We ran PBEsol on orthorhombic ordered Mg$_{0.4}$Zn$_{0.6}$O (space group Imm2) (-1.5% uniaxial strain along [100]) and found that its volume is 11.8 Å³/atom.